amorphous SiBCN with 8% H (modelled as Si28B24N54C8H10), reaction B-C + NH3 → B-NH2 + H-C of one molecule with one B-C bond, at one 1.64 Å bond picked for a low transition state and for a low product, with the attacked B bonded to 1 N and 2 C, and the leaving C to 2 B and 2 Si at angles of 91°, 117° and 121° to the bond, with the molecule beside it, before it reacts
functional: r2SCAN+rVV10
remark: the glass is a bond-switching model
B(attacked)–C(leaving) distance: 1.73 Å
interatomic distance from the attacked B center to the N of the reacting molecule: 1.60 Å
distance between the N of the molecule and the transferred H: 1.03 Å
separation between the departing carbon and the hydrogen being transferred: 2.90 Å